DFT results

[GGA-PBE] BiSb3Se3Te3, neutral antisite selenium on the tellurium sublattice (site 3 of 3) in a sheet, 20-atom supercell, referenced to the pure elements: defect formation enthalpy ΔHf = -0.16 eV
[PET-MAD-S 1.6 (machine-learned potential)] YSc5N6 (P2/m, No. 10): ΔEf = -2.15 eV/atom
[revPBE+D3(BJ)] wurtzite AlN (P63mc), (10-10) surface, 16.2 Å film: electron affinity = 2.64 eV [measured: AlN (wurtzite, P63mc): electron affinity = 1.9 eV (298 K)]
[PBE0@PBE] orthorhombic ZnCl2: calculated band gap = 6.41 eV